First-principles data

Σ5 (310)[001] symmetric tilt grain boundary in fcc Cu, pulled along its normal at 0 K with the lateral lattice held, 40-site bicrystal 3.6 Å across at its narrowest with boundaries 12 Å apart
functional: RPBE
remark: not checked against measurements
change in the ideal tensile strength from the perfect crystal's (that being pulled the same way in its smallest cell): -29.9 %